Computed values

clean (0001) surface of ruthenium, reaction HfCp(NMe2)3 → Hf(C5H5)(NMe2)2* + NMe2* (HfCp(NMe2)3 = (cyclopentadienyl)tris(dimethylamido)hafnium) at a full inhibitor layer of thiophene (bound by thiophene → C4H4S*; 2.5 per nm²), 1.57 nm² cell | r²SCAN+rVV10 | atoms-in-molecules (AIM) charge of the reacting Ru atom at the transition state: 0.22 e | atoms-in-molecules (AIM) charge of the reacting Hf atom at the transition state: 2.26 e | atoms-in-molecules (AIM) charge of the reacting N atom at the transition state: -1.07 e